Simulation summary

YSc2In3N6 in P4/mmm, point defect Zr_{Y}, substituted fraction x = 1/4 by r²SCAN -> substitution energy -0.65 eV
AgZn4 in C2/m, point defect Zn_{Ag}[0], 30-atom supercell by r²SCAN -> density of states within about 0.4 eV of the Fermi level 0.287 states/eV per atom
Ga4P2NSb in Cm by r²SCAN -> lattice constant a 6.575 Å, lattice constant b 3.806 Å, lattice constant c 12.71 Å, density 4.978 g/cm³, mean distance to the nearest neighbour 2.244 Å, mean distance from N to its 4 nearest neighbours 2.170 Å
Ba4Bi2S in C2/m by PET-OMat-S+D3(BJ) (machine-learned potential) (remark: without LO-TO splitting) -> highest zone-center phonon 184 cm-1
GdBi in Fm-3m, (001) surface, 15.7 Å film by SOGGA (remark: doubtful: it includes the strain energy of another functional's geometry) -> surface energy 0.62 J/m2
Hf3MoC2Si2 in P3m1 by SOGGA -> density of states within about 0.4 eV of the Fermi level 0.304 states/eV per atom
ordered Hf0.5Zr0.5GeO4 in Pm, point defect Ge_{Hf}[0], pure-element reservoirs, 48-atom supercell by HSE (remark: doubtful: two programs disagree under PBEsol) -> formation energy 5.98 eV
La4BiAs2Te in P2/m, neutral As vacancy (site 1 of 2), 32-atom cell, from the pure elements by BEEF-vdW (remark: doubtful: it includes the strain energy of another functional's geometry) -> formation energy 4.07 eV
ordered Ba1.5Sr1.5Sn0.5Ge0.5O in R-3m by LAK -> formation energy -1.51 eV/atom
CaPtGa2(010) surface in Cmcm, 15.1 Å thick layer by rMS-RPBEl -> density of states within about 0.2 eV of the Fermi level 0.528 states/eV per atom
TaNb2Ge6(001) surface in C222, 13.5 Å thick layer by BEEF-vdW -> work function 4.43 eV
Mg6In2N in P4/mmm, point defect Ne_{i}[0], pure-element reservoirs, 36-atom supercell by HSE (remark: doubtful: it includes the strain energy of another functional's geometry) -> formation energy 2.75 eV
RhTeS2(11-20) surface in R-3m, 5.3 Å thick layer by HSE -> theoretical band gap 0.00 eV
BeCd4S5 in I-4 by PET-OMAD-S+D3(BJ) (machine-learned potential) -> shear modulus (Hill average) 22.15 GPa, Young's modulus (Hill average) 60.13 GPa, elastic constant C11 93.15 GPa, elastic constant C12 54.28 GPa, elastic constant C13 61.99 GPa, elastic constant C33 90.26 GPa
Cu2CdGeSSe3(010) surface in Cm, 8.0 Å thick layer by PET-OMat-S (machine-learned potential) -> surface energy 0.41 J/m2
Sc2Ru3In in Cmmm, neutral Sc vacancy, 24-atom cell, from the pure elements by r²SCAN -> formation energy 4.34 eV
Au3Ag in P63/mmc, point defect v_{Ag}[0], 24-atom supercell by SCAN (remark: doubtful) -> density of states within about 0.4 eV of the Fermi level 0.244 states/eV per atom
Ca3Ag2F8(100) surface in P2/m, 20.0 Å thick layer by HSE (remark: doubtful: the cell may not be fully relaxed) -> surface energy 0.26 J/m2
Ti2CoGa3(10-10) surface in P63/mmc, 4.3 Å thick layer by PET-OMat-S (machine-learned potential) -> surface energy 1.36 J/m2
Fe5Ni in C2/m by GGA-PBEsol (remark: not the ground state) -> lattice constant a 4.180 Å, lattice constant b 7.256 Å, lattice constant c 4.189 Å, density 9.347 g/cm³, mean distance to the nearest neighbour 2.391 Å, β of the conventional cell 109.1 °
BaCuSn(010) surface in C2/m, 4.4 Å thick layer by r²SCAN (remark: doubtful) -> shortest distance between two atoms 2.485 Å
Cs2SnZn2Te4(010) surface in C2/m, 9.0 Å thick layer by r2SCAN+SOC (remark: doubtful: it includes the strain energy of another functional's geometry) -> surface energy 0.22 J/m2
CoSeS in P213, (001) surface, 8.3 Å film by GGA-PBEsol -> work function 4.80 eV
MgPt2In in P4/mmm, point defect Pb_{In}, substituted fraction x = 1/8 by r²SCAN -> lattice constant a 4.193 Å, lattice constant c 3.791 Å, mean distance from the doped site to its 12 nearest neighbours 2.910 Å, change in volume per atom 0.933 %